| formula | space group | experiment | method | formation energy [eV/atom] |
|---|---|---|---|---|
| C | Fd-3m | formation enthalpy = 1.9 kJ/mol, or 0.0197 eV/atom (diamond, 298 K, calorimetry) | HSE06 | 0.06 |
| monoclinic Rb$_{2}$NaLiSrCa$_{3}$I$_{12}$ | C2 | - | r²SCAN+rVV10 | -1.73 |
| Co2HfGe | Pnma | - | r2SCAN | -0.33 |
| orthorhombic ScMg$_{2}$Ni | Cmcm | - | r2SCAN | -0.24 |